Computed values

r²SCAN gives MgMn2P2O8F2 (space group P-1) a lattice parameter a of 5.075 angstrom, a lattice parameter b of 5.324 angstrom and a c of 7.199 angstrom.